[r²SCAN+rVV10] substitutional W_Hf defect at the (010) 180° domain wall of Pca2_1 HfO2, defect of charge +2 at (0, 0, 0) in paraelectric parent coordinates, one per 106 Å² of Pbca-like wall, tetragonal pattern inverted, polar layers unshifted: shortest bond of W (at its best place at the wall) = 1.83 Å, Bader charge of W (at its best place at the wall) = 3.15 e, shortest bond of W (in its preferred domain) = 1.83 Å, Bader charge of W (in its preferred domain) = 3.15 e